DFT results

compound	system	theory	remark	d_NN of S [angstrom]	first-shell coordination number of S
an extra S atom in amorphous Ta4N5	mean over cells, at the most stable site	r²SCAN	a most stable site has a host atom moved to another place, and a lower one may have been missed; a learned potential made the glass	2.42	5.3